Formula	Symmetry	Theory	Electron band mass [m_0]
AlIrHfMg	F-43m	GGA-PBEsol	1.21
PtHfSi	F-43m	SCAN	1.09
Zn3TeO2	Cmc2_1	r²SCAN	0.15
Ag6As2O6SeS	R3	GGA-PBEsol	0.21
Mg2SrP2	I4/mmm	GGA-PBEsol	0.27
MgRaPH	P3m1	mTASK	0.45
La4SrBa2O9	R3	BEEF-vdW	0.65
strontium zinc oxide	P3_121	vdW-DF3-opt2	0.36
Ba2SrV2O8	R-3m	GGA-PBEsol	1.83
CsHSe	Pm	AK13	0.61
BaSr2CaTa2O9	P-3m1	GGA-PBEsol	0.60
SnAlO3	P-31m	MS-B86bl	0.31
CdCu2SiTe2S2	Fmm2	GGA-PBEsol	0.14
LuRb3Cl6	R-3	WC	0.46
TlKS3	Cmc2_1	r2SCAN+D4+SOC	0.33
Hf2LiN3	P-3m1	mBEEF	0.65